Computed values

HSE06 hybrid DFT run on wurtzite gallium mononitride in P63mc, substitutional ruthenium on the gallium site, charge +2, spin 1/2, about Cs symmetry, nucleus: N with 1 Ru at 1.93 Å and 3 Ga at 2.02 to 2.03 Å, 1.93 Å from the atom with the most spin finished: N_p↑ − N_p↓ in the atom's PAW sphere = 0.036 electrons
HSE06 hybrid DFT run on alpha-aluminum(III) oxide in R-3c, nitrogen–fluorine defect pair (N_O–F_O), charge -1, spin 1/2, about C1 symmetry, nucleus: O with 4 Al at 1.82 to 2.11 Å, 2.11 Å from the atom with the most spin (remark: this charge is never the stable one) finished: N_p↑ − N_p↓ in the atom's PAW sphere = 0.023 electrons